## Ge(001) surface with a 2×1 surface unit cell and H termination, reaction SnCl4(g) + H* → SnCl3* + HCl(g) (exchange with a surface group; the two bonds swap partners) at a surface Sn atom next to Ge, 2.56 nm² simulation cell
r²SCAN+rVV10 results
R(Sn-Sn) in the transition-state geometry, new bond: 3.13 Å
TS distance between the Cl and H atoms that become bonded: 1.82 Å
transition-state interatomic distance of the Sn–Cl bond broken in the reaction: 2.72 Å
transition-state interatomic distance of the Sn–H bond broken in the reaction: 2.01 Å
νi(TS), lower bound: 839 cm-1